Task: estimate the r2SCAN meta-GGA result for intermetallic Ru3Ir7 (C2/m, #12).
Answer: formation energy -0.04 eV per atom